- Si(100)-(2×1), with one H on each dimer atom, etch step H2O2(g) → H2O (near the surface, with no covalent bond to it) + O (on the site's own Si and its neighbour Si), with the surface's Si-Si parted (the first reaction of H2O2 near the Si-O back bond of (*O)(*Si)(*SiH)SiH; O inserted in one of its back bonds), 1.18 nm² cell: transition-state theory on rev-vdW-DF2//r2SCAN+rVV10 (remark: r2SCAN+rVV10 missed its lab check on barriers; another bond may react more easily) base-10 logarithm of the reaction rate in s⁻¹ per unoccupied site, starting from the gaseous reactant at 1 Torr and 25 °C 1.4, base-10 logarithm of the reaction rate in s⁻¹ per unoccupied site, starting from the gaseous reactant at 1 Torr and 250 °C 1.8, base-10 logarithm of the reaction rate in s⁻¹ per unoccupied site, starting from the gaseous reactant at 1 Torr and 600 °C 2.3, log10(k/s⁻¹) for barrier crossing from the adsorbed state at 25 °C 7.0, log10(k/s⁻¹) for barrier crossing from the adsorbed state at 250 °C 9.3, log10(k/s⁻¹) for barrier crossing from the adsorbed state at 600 °C 10.6
- (2×1)-reconstructed Si$_{0.5}$Ge$_{0.5}$(100) surface with each dimer atom terminated by one chlorine atom, etch step Cl2(g) → Cl (on the site's neighbour Ge and the site's own Ge) + Cl (on the site's own Ge), with the surface's Ge-Ge parted (the first reaction of Cl2 near the Ge-Si back bond of (*Ge)(*Si)GeCl2; once the site has reacted with 1 Cl2), at a site with one Ge that starts bonded to Cl at 2.18, Cl at 2.27, Si at 2.44 and Ge at 2.52 Å, 1.22 nm² cell: transition-state theory on RPBE//r2SCAN+rVV10 (remark: r2SCAN+rVV10 missed its lab check on barriers; another bond may react more easily; includes the strain of a crowded layer; one random arrangement of the alloy) base-10 logarithm of the reaction rate in s⁻¹ per unoccupied site, starting from the gaseous reactant at 1 Torr and 25 °C -20.5, base-10 logarithm of the reaction rate in s⁻¹ per unoccupied site, starting from the gaseous reactant at 1 Torr and 250 °C -10.7, base-10 logarithm of the reaction rate in s⁻¹ per unoccupied site, starting from the gaseous reactant at 1 Torr and 600 °C -5.3
- OH-functionalized amorphous SiO$_{2}$ at 4.1 OH/nm², etch step (*O)2Si(OH)2 + H2O(g) → (*O)Si(OH)3 + *OH (H2O breaking the Si-O back bond; once the site has reacted with 1 H2O), at the silicon atom originally bound to oxygen at 1.61, 1.63, 1.63 and 1.63 Å, with the 1.63 Å bond being cleaved, 1.45 nm² slab model: transition-state theory on HSE06-D3(BJ)//r2SCAN+rVV10 (remark: r2SCAN+rVV10 missed its lab check on barriers; one patch of a glass that a learned potential made; one site of one small amorphous model; the surface is metastable, as it has a lower form) base-10 logarithm of the reaction rate in s⁻¹ per unoccupied site, starting from the gaseous reactant at 1 Torr and 250 °C -8.2, base-10 logarithm of the reaction rate in s⁻¹ per unoccupied site, starting from the gaseous reactant at 1 Torr and 600 °C -4.2, log10(k/s⁻¹) for barrier crossing from the adsorbed state at 25 °C -15.7, log10(k/s⁻¹) for barrier crossing from the adsorbed state at 250 °C -3.9, log10(k/s⁻¹) for barrier crossing from the adsorbed state at 600 °C 2.4
- β-Si$_{3}$N$_{4}$(0001), surface coverage 6.0 NH$_{2}$ nm⁻² and 6.0 NH nm⁻², reaction N-SiH2Cl* + H → N-SiHCl* + H2 (hydrogen abstraction by a radical; following N-H* + SiH2Cl2 → N-SiH2Cl* + HCl; the grafted Si is bonded to one NH of the surface), cell cross-section 1.50 nm² parallel to the surface: transition-state theory on RPBE//r2SCAN+rVV10 (remark: not checked against measurements) log₁₀ of the rate of crossing the barrier from the gas, per free site, in s⁻¹, at p = 1 Torr and T = 100 °C 4.8, log₁₀ of the rate of crossing the barrier from the gas, per free site, in s⁻¹, at p = 1 Torr and T = 200 °C 5.0, log₁₀ of the rate of crossing the barrier from the gas, per free site, in s⁻¹, at p = 1 Torr and T = 300 °C 5.1, log₁₀ of the rate of crossing the barrier from the gas, per free site, in s⁻¹, at p = 1 Torr and T = 400 °C 5.2